KTaO3 (space group Pm-3m), Re substituting for Ta, 1 in 7 by r²SCAN (remark: doubtful: two programs disagree under PBEsol) -> substitutional energy 6.02 eV
Nb2Co2GaAs (space group I-42d, #122) by GGA-PBEsol -> calculated E_gap 0.73 eV
ZrO2I2 (space group P-1, #2) by HSE06+D3 -> calculated E_gap 3.24 eV
A15 Mo3Si (space group Pm-3n), V substituting for Si, 1 in 8 by r²SCAN+SOC -> substitutional energy 1.54 eV
HgIn2PbI4 (space group C2/m, #12) by GGA-PBEsol -> electron effective mass m* 0.25 m0
α-PbO2-type TiO2, point defect Pb_Ti, 1 out of 8 by PBEsol+DMFT -> largest local d moment surviving at long times in the paramagnet 0.046 Bohr magnetons, maximum equal-time d-shell moment 1.162 Bohr magnetons
Nb5Pd4Au (space group P4/mmm, #123) by PET-MAD-S 1.6 (machine-learned potential) -> formation energy per atom -0.29 eV atom⁻¹
Mg3Zr (space group P4/mmm, #123), point defect Mg_i[0], 32-atom simulation cell, Zr-rich chemical potentials by HSE (remark: doubtful: it includes the strain energy of another functional's geometry) -> E_f 2.40 eV
TiWNi2Si2 (010) surface (space group P2_1/m, #11), 9.0 Å thin film by r²SCAN -> average nearest-neighbor distance 2.345 Å, slab thickness d between the centres of the outermost atoms 7.646 Å, min. internuclear distance 2.221 Å
Al5InGa2Te2Se6 (space group Pm, #6) by PET-MAD-S 1.6+D3(BJ) (machine-learned potential) -> shear modulus (VRH average) 18.80 GPa, Young's modulus E in the Hill approximation 46.79 GPa, maximum phonon frequency at Γ (simulation cell) 437.6 1/cm, In3GaTeSe3–Al3GaTeSe3 mixing energy (R3m endmembers as reference) -1.031 meV/atom, VRH Poisson's ratio 0.244
Sr2Mn2SnO8 (space group C2/m) by HSE -> min. internuclear distance 1.853 Å
Mg3BN3 (space group P6_3/m, #176) by MVS -> harmonic mean of the directional hole effective masses 1.962 m0
ScOCl (space group Pmmn), sheet, 2 layers by r²SCAN+rVV10 -> calculated E_gap 4.81 eV
zinc-blende InAs (space group F-43m), Si substituting for As, 1 in 16 by GGA-PBEsol -> substitutional energy 1.35 eV
Zr2ZnN (11-20) surface (space group R-3m, #166), 6.5 Å thin film by r²SCAN -> average nearest-neighbor distance 2.309 Å, slab thickness d between the centres of the outermost atoms 4.868 Å, min. internuclear distance 2.079 Å
Ti2TaMn (space group P4/mmm), (110) surface, 4.2 Å film by TM -> electronic DOS in a window of about ±0.2 eV centered on the Fermi energy 1.191 states/eV per atom